First-principles data

Ag2Ba2Bi2S5Se (#6); DFT-PBEsol; atomic volume 25.7 Å³/atom
lithium hydrogen selenide (#40); r²SCAN+D4; atomic volume 18.0 Å³/atom